Relaxed structures from a DFT study of these cases:
- RuO4 adsorbed on aminated monoclinic HfO2(001), with 3.8 bridging NH2 and 3.8 bridging OH per nm²
- the reaction N-H* + RuO4 → N-RuO3(OH)* (with one of the surface's N pulled off it and onto the Ru in the product's settled form) on aminated monoclinic HfO2(001), with 3.8 bridging NH2 and 3.8 bridging OH per nm²

They can include metastable forms and reference structures, such as a clean host or a free molecule. Learned potentials proposed many of the starting structures, and made any amorphous part.

A slab (H24Hf32N8O68Ru), relaxed in r2SCAN+rVV10 with the first 40 atoms held:
133
Lattice="10.179 0 0 0 10.3684 0 0 0 30" pbc="T T F"
H 4.284 1.05 6.001
H 9.374 1.047 6
H 4.287 6.232 6
H 9.374 6.232 6.001
H 3.098 2.048 6.49
H 8.188 2.046 6.488
H 3.101 7.232 6.486
H 8.187 7.23 6.488
N 3.767 1.36 6.815
N 8.857 1.359 6.814
N 3.769 6.544 6.813
N 8.856 6.543 6.814
O 4.429 3.962 7.258
O 9.518 3.962 7.258
O 4.428 9.146 7.258
O 9.518 9.146 7.258
H 0.518 0.019 7.366
H 5.608 0.019 7.366
H 0.519 5.203 7.366
H 5.607 5.203 7.37
O 1.145 0.739 7.639
O 6.234 0.739 7.64
O 1.146 5.924 7.638
O 6.234 5.924 7.642
Hf 2.993 4.974 8.156
Hf 8.082 4.974 8.157
Hf 2.992 10.158 8.157
Hf 8.082 10.158 8.157
Hf 5.071 2.412 8.382
Hf 10.161 2.412 8.382
Hf 5.071 7.597 8.382
Hf 10.16 7.596 8.382
O 1.775 3.385 8.637
O 6.864 3.384 8.637
O 1.775 8.568 8.637
O 6.864 8.569 8.637
O 3.574 1.24 9.471
O 8.664 1.239 9.47
O 3.574 6.424 9.47
O 8.663 6.423 9.471
O 4.041 3.897 9.776
O 9.123 3.891 9.779
O 4.038 9.082 9.771
O 9.131 9.083 9.764
O 0.783 1.69 10.324
O 5.873 1.69 10.326
O 0.783 6.87 10.322
O 5.876 6.871 10.327
Hf 2.465 2.773 10.652
Hf 7.549 2.778 10.666
Hf 2.462 7.961 10.652
Hf 7.557 7.966 10.652
Hf 4.691 0.225 11.107
Hf 9.785 0.226 11.113
Hf 4.709 5.405 11.112
Hf 9.79 5.4 11.102
O 1.32 4.286 11.367
O 6.414 4.289 11.392
O 1.315 9.493 11.357
O 6.403 9.49 11.36
O 3.127 1.34 12.047
O 3.134 6.513 12.041
O 8.219 6.51 12.047
O 8.2 1.34 12.081
O 3.631 3.838 12.338
O 3.613 9.031 12.319
O 8.708 9.025 12.29
O 8.717 3.837 12.36
O 0.325 0.879 13.02
O 5.432 0.889 13.01
O 0.359 6.05 12.972
O 5.446 6.056 13.008
Hf 7.148 10.152 13.248
Hf 2.045 4.927 13.267
Hf 7.175 4.967 13.295
Hf 2.052 10.142 13.263
Hf 4.286 2.404 13.727
Hf 4.264 7.569 13.695
Hf 9.401 7.573 13.684
Hf 9.352 2.397 13.777
O 0.896 8.672 14.011
O 5.962 8.666 13.998
O 0.871 3.453 14.05
O 5.986 3.489 14.071
O 2.726 1.274 14.611
O 2.689 6.446 14.592
O 7.816 6.487 14.631
O 7.754 1.261 14.725
O 8.294 9.144 14.795
O 3.172 3.919 14.9
O 3.187 9.117 14.898
O 8.285 3.968 14.963
O 10.105 6.973 15.615
O 4.928 6.989 15.677
O 10.042 1.741 15.767
O 4.996 1.808 15.78
Hf 6.721 7.949 15.892
Hf 1.659 2.741 15.993
Hf 6.758 2.842 15.972
Hf 1.703 7.91 15.987
Hf 8.888 0.055 16.219
Hf 3.751 0.204 16.226
Hf 3.74 5.383 16.215
Hf 8.858 5.517 16.371
O 0.498 4.391 16.705
O 5.598 4.456 16.684
O 0.544 9.623 16.691
O 5.605 9.595 16.675
H 6.201 5.218 16.98
H 1.173 10.361 16.954
O 2.296 1.194 17.126
H 1.09 5.083 17.085
O 2.336 6.398 17.13
O 7.185 6.405 17.106
H 6.198 10.138 17.222
O 7.45 1.197 17.29
O 8.098 8.857 17.283
N 2.972 3.795 17.548
N 8.008 3.827 17.61
N 2.994 9.003 17.56
H 3.648 3.11 17.864
H 8.8 3.277 17.929
H 3.672 8.329 17.9
O 9.512 6.611 18.116
H 7.569 1.435 18.215
H 2.483 4.113 18.377
H 7.546 4.202 18.436
H 2.455 9.292 18.369
Ru 8.213 7.623 18.939
O 6.558 7.988 19.258
N 9.093 8.666 19.828
H 8.799 5.611 20.121
O 7.95 6.07 20.097

A slab (H24Hf32N8O68Ru), relaxed in r2SCAN+rVV10 with the first 40 atoms held:
133
Lattice="10.179 0 0 0 10.3684 0 0 0 30" pbc="T T F"
H 4.284 1.05 6.001
H 9.374 1.047 6
H 4.287 6.232 6
H 9.374 6.232 6.001
H 3.098 2.048 6.49
H 8.188 2.046 6.488
H 3.101 7.232 6.486
H 8.187 7.23 6.488
N 3.767 1.36 6.815
N 8.857 1.359 6.814
N 3.769 6.544 6.813
N 8.856 6.543 6.814
O 4.429 3.962 7.258
O 9.518 3.962 7.258
O 4.428 9.146 7.258
O 9.518 9.146 7.258
H 0.518 0.019 7.366
H 5.608 0.019 7.366
H 0.519 5.203 7.366
H 5.607 5.203 7.37
O 1.145 0.739 7.639
O 6.234 0.739 7.64
O 1.146 5.924 7.638
O 6.234 5.924 7.642
Hf 2.993 4.974 8.156
Hf 8.082 4.974 8.157
Hf 2.992 10.158 8.157
Hf 8.082 10.158 8.157
Hf 5.071 2.412 8.382
Hf 10.161 2.412 8.382
Hf 5.071 7.597 8.382
Hf 10.16 7.596 8.382
O 1.775 3.385 8.637
O 6.864 3.384 8.637
O 1.775 8.568 8.637
O 6.864 8.569 8.637
O 3.574 1.24 9.471
O 8.664 1.239 9.47
O 3.574 6.424 9.47
O 8.663 6.423 9.471
O 4.04 3.896 9.774
O 9.125 3.895 9.778
O 4.041 9.083 9.771
O 9.126 9.08 9.779
O 0.784 1.688 10.323
O 5.873 1.69 10.327
O 0.785 6.869 10.318
O 5.873 6.874 10.328
Hf 2.463 7.962 10.65
Hf 2.466 2.771 10.654
Hf 7.551 2.778 10.661
Hf 7.55 7.966 10.663
Hf 4.705 0.221 11.112
Hf 9.784 0.227 11.112
Hf 4.704 5.402 11.108
Hf 9.785 5.412 11.105
O 1.311 4.287 11.368
O 6.413 4.294 11.381
O 1.316 9.488 11.36
O 6.415 9.489 11.377
O 3.135 1.334 12.047
O 3.134 6.516 12.037
O 8.211 1.339 12.057
O 8.216 6.522 12.053
O 3.622 3.839 12.333
O 8.713 3.844 12.348
O 3.621 9.026 12.315
O 8.714 9.038 12.346
O 0.342 0.888 13.009
O 5.436 0.869 13.022
O 0.35 6.066 12.982
O 5.439 6.051 13.006
Hf 2.041 4.931 13.261
Hf 7.158 4.956 13.29
Hf 2.052 10.135 13.259
Hf 7.163 10.148 13.292
Hf 4.286 2.394 13.724
Hf 9.366 2.407 13.734
Hf 4.278 7.574 13.684
Hf 9.382 7.583 13.722
O 5.983 8.641 14.009
O 0.9 8.655 14.014
O 0.88 3.468 14.056
O 5.977 3.481 14.052
O 2.704 1.266 14.61
O 7.8 1.306 14.637
O 2.719 6.438 14.585
O 7.794 6.48 14.63
O 3.174 3.916 14.9
O 8.287 3.977 14.948
O 3.2 9.111 14.881
O 8.265 9.153 14.948
O 10.104 6.93 15.641
O 4.948 6.978 15.703
O 4.939 1.818 15.75
O 10.054 1.777 15.759
Hf 1.72 7.878 15.941
Hf 6.715 7.94 15.932
Hf 1.678 2.729 15.996
Hf 6.748 2.776 15.991
Hf 3.747 0.192 16.226
Hf 3.755 5.355 16.215
Hf 8.835 0.264 16.322
Hf 8.841 5.452 16.306
O 0.503 4.401 16.722
O 5.601 4.449 16.728
O 0.496 9.47 16.69
O 5.626 9.608 16.698
H 1.123 5.109 17.031
H 6.218 5.184 17.009
H 1.101 10.173 17.037
H 6.24 10.344 17.001
O 2.284 1.165 17.133
O 7.275 1.202 17.13
O 2.33 6.361 17.122
O 7.283 6.422 17.122
O 8.088 8.904 17.492
N 3.01 8.952 17.522
N 2.982 3.776 17.553
N 8.056 3.821 17.591
H 3.703 8.27 17.808
H 3.655 3.091 17.878
H 8.766 3.166 17.898
O 9.525 6.932 18.268
H 2.478 4.098 18.371
H 7.529 4.085 18.416
H 2.485 9.184 18.358
N 9.349 0.298 18.583
Ru 9.269 8.533 18.875
H 0.025 0.619 19.031
H 8.541 0.677 19.075
O 0.634 8.867 19.525
O 8.255 8.428 20.202

A slab (H24Hf32N8O64), relaxed in r2SCAN+rVV10 with the first 40 atoms held:
128
Lattice="10.179 0 0 0 10.3684 0 0 0 30" pbc="T T F"
H 4.284 1.05 6.001
H 9.374 1.047 6
H 4.287 6.232 6
H 9.374 6.232 6.001
H 3.098 2.048 6.49
H 8.188 2.046 6.488
H 3.101 7.232 6.486
H 8.187 7.23 6.488
N 3.767 1.36 6.815
N 8.857 1.359 6.814
N 3.769 6.544 6.813
N 8.856 6.543 6.814
O 4.429 3.962 7.258
O 9.518 3.962 7.258
O 4.428 9.146 7.258
O 9.518 9.146 7.258
H 0.518 0.019 7.366
H 5.608 0.019 7.366
H 0.519 5.203 7.366
H 5.607 5.203 7.37
O 1.145 0.739 7.639
O 6.234 0.739 7.64
O 1.146 5.924 7.638
O 6.234 5.924 7.642
Hf 2.993 4.974 8.156
Hf 8.082 4.974 8.157
Hf 2.992 10.158 8.157
Hf 8.082 10.158 8.157
Hf 5.071 2.412 8.382
Hf 10.161 2.412 8.382
Hf 5.071 7.597 8.382
Hf 10.16 7.596 8.382
O 1.775 3.385 8.637
O 6.864 3.384 8.637
O 1.775 8.568 8.637
O 6.864 8.569 8.637
O 3.574 1.24 9.471
O 8.664 1.239 9.47
O 3.574 6.424 9.47
O 8.663 6.423 9.471
O 4.038 3.898 9.775
O 9.128 3.897 9.775
O 4.038 9.082 9.775
O 9.128 9.081 9.775
O 0.783 1.689 10.327
O 5.872 1.689 10.327
O 0.783 6.872 10.327
O 5.872 6.874 10.328
Hf 2.464 2.776 10.657
Hf 7.553 2.776 10.656
Hf 2.464 7.96 10.656
Hf 7.553 7.96 10.657
Hf 4.697 0.223 11.11
Hf 9.787 0.223 11.11
Hf 4.698 5.407 11.11
Hf 9.787 5.407 11.11
O 1.319 4.298 11.371
O 6.409 4.299 11.37
O 1.319 9.482 11.37
O 6.409 9.483 11.371
O 3.127 1.333 12.047
O 8.217 1.333 12.046
O 3.128 6.518 12.046
O 8.217 6.517 12.047
O 3.624 3.84 12.332
O 8.714 3.839 12.332
O 3.625 9.024 12.332
O 8.713 9.024 12.332
O 0.341 0.871 13.014
O 5.43 0.871 13.013
O 0.341 6.055 13.014
O 5.43 6.055 13.014
Hf 2.056 4.949 13.269
Hf 7.146 4.949 13.269
Hf 2.056 10.134 13.269
Hf 7.146 10.134 13.269
Hf 4.288 2.403 13.722
Hf 9.377 2.402 13.721
Hf 4.288 7.586 13.721
Hf 9.377 7.586 13.722
O 0.892 3.469 14.036
O 5.981 3.468 14.035
O 0.892 8.652 14.035
O 5.982 8.652 14.036
O 2.709 1.278 14.611
O 7.8 1.278 14.612
O 2.71 6.462 14.612
O 7.799 6.461 14.611
O 3.188 3.94 14.902
O 8.277 3.939 14.901
O 3.188 9.124 14.902
O 8.277 9.124 14.903
O 4.962 1.817 15.754
O 10.051 1.818 15.756
O 4.963 7.001 15.755
O 10.053 7 15.754
Hf 1.679 2.757 15.987
Hf 6.77 2.756 15.987
Hf 1.68 7.942 15.987
Hf 6.768 7.943 15.988
Hf 3.752 0.213 16.227
Hf 8.842 0.211 16.228
Hf 3.752 5.397 16.227
Hf 8.841 5.398 16.226
O 0.525 4.452 16.692
O 5.615 4.451 16.693
O 0.526 9.638 16.691
O 5.615 9.637 16.692
H 1.146 5.17 16.987
H 6.235 5.169 16.989
H 1.147 10.357 16.986
H 6.237 10.356 16.985
O 2.316 1.224 17.139
O 7.403 1.222 17.138
O 2.316 6.409 17.139
O 7.406 6.41 17.139
N 2.982 3.822 17.559
N 8.073 3.821 17.557
N 2.983 9.007 17.559
N 8.073 9.008 17.561
H 3.646 3.128 17.882
H 8.741 3.129 17.876
H 3.647 8.313 17.882
H 8.732 8.311 17.888
H 2.462 4.128 18.373
H 7.553 4.121 18.373
H 2.462 9.311 18.372
H 7.549 9.316 18.371
